DFT results

Within r2SCAN, Mg2AlSbN4 (#31) is found to have a formation energy of -0.81 eV/atom.
Within G0W0 from HSE06, γ-In2Se3 (#169) is found to have a least direct gap by G0W0 from HSE06 of 2.42 eV and an excess of the least direct gap over the band gap by G0W0 from HSE06 of 0.00 eV. In the lab, it shows a band gap of 2.0 eV (γ, approximate).
HfTa2B4 (015) (#71) was studied in r2SCAN, where its surface energy equals 3.31 J/m2.
InAl3N4 (Cm) was studied in AFQMC on cohesion (with the RPA's size correction), where its cohesive energy by AFQMC equals 5.269 eV per atom and its share of the cohesive energy that comes from correlation equals 39 %.